| formula | space group | case | method | remark | result |
|---|---|---|---|---|---|
| MoBr6 | P-31m | at 3 GPa | PBEsol+DMFT | - | maximum long-time d-shell magnetic moment in the paramagnetic phase 0.107 μ_B; largest instantaneous d-shell magnetic moment 1.778 μ_B |
| Ti3Co6Ni2Pt | C2/m | - | PBEsol+DMFT | - | maximum long-time d-shell magnetic moment in the paramagnetic phase 0.428 μ_B; largest instantaneous d-shell magnetic moment 1.611 μ_B; mass enhancement factor 1.718 |
| Nb3C2 | P4/mbm | - | PBEsol+DMFT | - | maximum long-time d-shell magnetic moment in the paramagnetic phase 0.077 μ_B; largest instantaneous d-shell magnetic moment 1.679 μ_B; mass enhancement factor 1.066 |
| GaZnTi2 | P4/mmm | - | PBEsol+DMFT | - | maximum long-time d-shell magnetic moment in the paramagnetic phase 0.359 μ_B; largest instantaneous d-shell magnetic moment 1.694 μ_B; mass enhancement factor 1.395 |
| ordered W0.5Mo0.5S2 | R3m | - | PBEsol+DMFT | - | maximum long-time d-shell magnetic moment in the paramagnetic phase 0.063 μ_B; largest instantaneous d-shell magnetic moment 1.726 μ_B |
| YCrO3 | R-3c | - | PBEsol+DMFT | not the ground state | maximum long-time d-shell magnetic moment in the paramagnetic phase 2.865 μ_B; largest instantaneous d-shell magnetic moment 3.018 μ_B |
| L12 Ni3Mn | Pm-3m | - | PBEsol+DMFT | - | maximum long-time d-shell magnetic moment in the paramagnetic phase 3.444 μ_B; largest instantaneous d-shell magnetic moment 3.623 μ_B |
| MnCd2Se3 | P63mc | fixed Cd2MnS3 cell | PBEsol+DMFT | - | maximum long-time d-shell magnetic moment in the paramagnetic phase 4.777 μ_B; largest instantaneous d-shell magnetic moment 4.801 μ_B |
| MoVS3Se | P1 | - | PBEsol+DMFT | - | maximum long-time d-shell magnetic moment in the paramagnetic phase 0.273 μ_B; largest instantaneous d-shell magnetic moment 1.804 μ_B; mass enhancement factor 1.220 |
| D022 VNi3 | I4/mmm | - | PBEsol+DMFT | - | maximum long-time d-shell magnetic moment in the paramagnetic phase 0.256 μ_B; largest instantaneous d-shell magnetic moment 1.909 μ_B; mass enhancement factor 1.414 |
| V4SiTe8 | F-43m | - | PBEsol+DMFT | - | maximum long-time d-shell magnetic moment in the paramagnetic phase 1.164 μ_B; largest instantaneous d-shell magnetic moment 2.200 μ_B; mass enhancement factor 2.568 |
| Ti2Mn2Al3Ga | I4mm | - | PBEsol+DMFT | - | maximum long-time d-shell magnetic moment in the paramagnetic phase 2.396 μ_B; largest instantaneous d-shell magnetic moment 2.846 μ_B |
| Zn2RuHf3 | P4/mmm | - | PBEsol+DMFT | - | maximum long-time d-shell magnetic moment in the paramagnetic phase 0.096 μ_B; largest instantaneous d-shell magnetic moment 1.471 μ_B; mass enhancement factor 1.041 |
| Ta5VCN2 | P3m1 | - | PBEsol+DMFT | - | maximum long-time d-shell magnetic moment in the paramagnetic phase 0.217 μ_B; largest instantaneous d-shell magnetic moment 1.845 μ_B; mass enhancement factor 1.098 |
| InPdRuMg | F-43m | - | PBEsol+DMFT | - | maximum long-time d-shell magnetic moment in the paramagnetic phase 0.154 μ_B; largest instantaneous d-shell magnetic moment 1.401 μ_B; mass enhancement factor 1.254 |
| Hg3GaNi2Co2 | Fmmm | - | PBEsol+DMFT | - | maximum long-time d-shell magnetic moment in the paramagnetic phase 0.593 μ_B; largest instantaneous d-shell magnetic moment 1.494 μ_B; mass enhancement factor 1.899 |
| MoHfC2 | P63/mmc | - | PBEsol+DMFT | - | maximum long-time d-shell magnetic moment in the paramagnetic phase 0.028 μ_B; largest instantaneous d-shell magnetic moment 1.716 μ_B; mass enhancement factor 1.035 |
| VZrCN | I41md | on the lattice of VNbCN | PBEsol+DMFT | - | maximum long-time d-shell magnetic moment in the paramagnetic phase 0.410 μ_B; largest instantaneous d-shell magnetic moment 1.799 μ_B; mass enhancement factor 1.387 |
| InCo3C | Pm-3m | - | PBEsol+DMFT | - | maximum long-time d-shell magnetic moment in the paramagnetic phase 0.316 μ_B; largest instantaneous d-shell magnetic moment 1.446 μ_B; mass enhancement factor 1.765 |
| half-Heusler PtTiGe | - | - | PBEsol+DMFT | - | maximum long-time d-shell magnetic moment in the paramagnetic phase 0.036 μ_B; largest instantaneous d-shell magnetic moment 1.574 μ_B |
| Ni2Y2Te | P-6m2 | +1% (0001) biaxial strain | PBEsol+DMFT | - | maximum long-time d-shell magnetic moment in the paramagnetic phase 0.108 μ_B; largest instantaneous d-shell magnetic moment 1.009 μ_B; mass enhancement factor 1.230 |
| CuRuZrSc | Imm2 | - | PBEsol+DMFT | - | maximum long-time d-shell magnetic moment in the paramagnetic phase 0.024 μ_B; largest instantaneous d-shell magnetic moment 1.450 μ_B; mass enhancement factor 1.021 |
| Rh6Gd2BC | Fm-3m | - | PBEsol+DMFT | - | maximum long-time d-shell magnetic moment in the paramagnetic phase 0.096 μ_B; largest instantaneous d-shell magnetic moment 1.232 μ_B; mass enhancement factor 1.156 |
| TiSiC2 | P-4m2 | - | PBEsol+DMFT | - | maximum long-time d-shell magnetic moment in the paramagnetic phase 0.047 μ_B; largest instantaneous d-shell magnetic moment 1.441 μ_B |